formula, case, theory, remark, result
"hydroxylated monoclinic HfO2(-111), with 2.3 terminal OH and 2.3 bridging OH per nm²", "Sb atom (in C4H12N2Sb; bonded to 2 N, and to O of the surface) of the adsorbed product of the step O-H* + Sb(NMe2)3 → O-Sb(NMe2)2* + HNMe2, coverage 0.76 per nm²", r2SCAN on r2SCAN+rVV10 geometries, "the product may have lower forms; less sure, as electrons probably drifted into a level that the hole pulls down", "Bader charge of Sb (with the core hole, counting its charge) 1.90 e; adsorbate's gain of Bader electrons with the core hole (which overstates the charge transfer) 0.32"
amorphous Ru50Ta50 with one Ru atom replaced by Sb, mean value over the sites sampled, r²SCAN, a learned potential made the glass, Bader charge of Sb -0.35 e; Bader volume of Sb 18.7 Å³; magnetic moment of Sb 0 μB; distance from Sb to its nearest atom 2.60 Å